Calculated properties

When the nearest metal to an H on metal at an O vacancy holding one H (charge -1; with two electrons trapped on metals) in amorphous InGaZnO4 of low density (5.24 g/cm³) is calculated with DFT (r2SCAN) (remark: such values missed their lab check; a learned potential made the glass; some sites may ionize in a larger cell; some sites include a lasting rearrangement of the glass; most sites are probably less stable than at charge +1), the magnitude of the ⁷¹Ga quadrupole coupling constant C_Q, averaged over 15 sites where the metal is Ga is 17.7 MHz, the absolute ⁷¹Ga C_Q (lowest of 15 sites where that metal is Ga) is 8.8 MHz, the absolute ⁷¹Ga C_Q (highest of 15 sites where that metal is Ga) is 31.0 MHz, the std. dev. (1σ) of abs(C_Q) for ⁷¹Ga over 15 sites where the atom is Ga is 6.8 MHz, the size of the quadrupole coupling C_Q of ⁷¹Ga (mean over the 12 sites where it's bonded to 3 O and 1 H) is 18.7 MHz and the size of the quadrupole coupling C_Q of ⁷¹Ga (mean over the 3 sites where it's bonded to 4 O and 1 H) is 13.8 MHz.
When the nearest metal to an H on metal at an O vacancy holding two H (charge 0) in amorphous In-Ga-Zn oxide (In:Ga:Zn = 1:3:6) is calculated with DFT (r2SCAN) (remark: such values missed their lab check; a learned potential made the glass; some sites include a lasting rearrangement of the glass), the magnitude of the ⁷¹Ga quadrupole coupling constant C_Q, averaged over 4 sites where the metal is Ga is 22.9 MHz, the absolute ⁷¹Ga C_Q (lowest of 4 sites where that metal is Ga) is 14.4 MHz, the absolute ⁷¹Ga C_Q (highest of 4 sites where that metal is Ga) is 30.8 MHz and the std. dev. (1σ) of abs(C_Q) for ⁷¹Ga over 4 sites where the atom is Ga is 8.4 MHz.
We ran HSE06 on r2SCAN geometries on the nearest metal to an H on metal at an O vacancy holding one H (charge +1) in amorphous 2:1:1 indium-gallium-zinc oxide (remark: such values missed their lab check; a learned potential made the glass) and found that its magnitude of the ⁷¹Ga quadrupole coupling constant C_Q, averaged over 7 sites where the metal is Ga is 19.0 MHz, its absolute ⁷¹Ga C_Q (lowest of 7 sites where that metal is Ga) is 6.3 MHz, its absolute ⁷¹Ga C_Q (highest of 7 sites where that metal is Ga) is 27.5 MHz and its std. dev. (1σ) of abs(C_Q) for ⁷¹Ga over 7 sites where the atom is Ga is 7.1 MHz.
When the nearest metal to an H on metal at an O vacancy holding two H (charge 0) in a-GaZnO (Ga:Zn = 2:1) is calculated with HSE06 on r2SCAN geometries (remark: such values missed their lab check; a learned potential made the glass), the magnitude of the ⁷¹Ga quadrupole coupling constant C_Q, averaged over 4 sites where the metal is Ga is 20.7 MHz, the absolute ⁷¹Ga C_Q (lowest of 4 sites where that metal is Ga) is 14.9 MHz, the absolute ⁷¹Ga C_Q (highest of 4 sites where that metal is Ga) is 26.9 MHz and the std. dev. (1σ) of abs(C_Q) for ⁷¹Ga over 4 sites where the atom is Ga is 5.1 MHz.